ordered In$_{0.75}$Al$_{0.25}$As$_{0.5}$Sb$_{0.5}$ (P3m1) | r²SCAN+D3(BJ)-ATM (remark: doubtful: it includes the strain energy of another functional's geometry) | formation energy from the elements -0.3 eV per atom
CaCuZnAl (R3m) | PET-OMAD-S (machine-learned potential) | formation energy from the elements -0.2 eV per atom
ordered CdGa$_4$P$_4$Se$_{0.5}$S$_{0.5}$ (Pm) | HSE | formation energy from the elements -0.5 eV per atom
VTeSe4 (C2/m) | PET-OMat-S (machine-learned potential) (remark: doubtful: it includes the strain energy of another functional's geometry) | formation energy from the elements -0.3 eV per atom
La4SiP2Se (P-1) | PET-MAD-S 1.6 (machine-learned potential) | formation energy from the elements -1.7 eV per atom
BaCaGe (Pnma) | r²SCAN | formation energy from the elements -0.7 eV per atom
Li$_2$CdSiTe$_3$Se (Cm) | r²SCAN | formation energy from the elements -0.7 eV per atom
ordered Sc$_{0.5}$In$_{0.125}$Al$_{0.375}$N (R3m) | rSCAN (remark: doubtful: it includes the strain energy of another functional's geometry) | formation energy from the elements -1.6 eV per atom